First-principles data

At the HSE06 ΔSCF on r²SCAN+rVV10 geometries level, a surface Ga atom (bonded to 3 As, and to N of the adsorbate; 0.1 Å below the adsorbate-free surface's top heavy atom) beside the adsorbed product of the step SiMe3(NMe2) → SiMe3* + NMe2* on bare (110) face of GaAs (coverage 0.74 per nm²) (remark: its lab check passed, but had no case like this; the product may have lower forms) shows a Ga 2p3/2 relative binding energy (substrate line set to zero) of -0.33 eV.
According to r²SCAN ΔSCF on r²SCAN+rVV10 geometries, a Ga atom (bonded to 2 C, and to O of the surface) of intact adsorbed GaEt3 on InGaZnO4 (amorphous, bare surface) (coverage 0.86 per nm²) (remark: not checked against measurements; one small patch, and a learned potential made the glass; partly dissociated, with a bond stretched by over 18%; at best metastable, as a reacted form is lower) has a core-level Ga 2p3/2 binding-energy shift (relative to Ga bonded to 3 C in gaseous GaEt3) of 0.22 eV, an initial-state part of the Ga 2p3/2 shift (relative to Ga bonded to 3 C in gaseous GaEt3) of 1.30 eV and a final-state (screening) part of the Ga 2p3/2 shift (relative to Ga bonded to 3 C in gaseous GaEt3) of -1.08 eV.
At the PBEsol ΔSCF on r²SCAN+rVV10 geometries level, a Ga atom (in CH3Ga; bonded to C, and to 3 Ir of the surface) of reacted GaMe3 (split into CH3Ga (on Ir) and 2 × CH3 (on Ir)) on clean (111) surface of iridium (coverage 0.98 per nm²) (remark: not checked against measurements; other products may be lower) shows a core-level Ga 2p3/2 binding-energy shift (relative to Ga bonded to 3 C in gaseous GaMe3, after adding the adsorbate-free surface's work function) of -1.31 eV.
According to HSE06 ΔSCF on r²SCAN+rVV10 geometries, a surface Ga atom (bonded to O and 3 N; 1.7 Å below the surface's top heavy atom; one of 6 alike) of GaN(10-10) surface with every topmost Ga capped by one OH and every topmost N by one H (remark: its lab check passed, but had no case like this) has a Ga 2p3/2 relative binding energy (substrate line set to zero) of 0.13 eV.
According to PBEsol ΔSCF on r²SCAN+rVV10 geometries, a surface Ga atom (bonded to 4 O; 3.4 Å below the surface's top heavy atom; one of 4 alike) of hydroxylated β-Ga2O3(010), with 5.8 terminal OH and 5.8 bridging OH per nm² (remark: its lab check passed, but had no case like this) has a Ga 2p3/2 relative binding energy (substrate line set to zero) of 0.23 eV.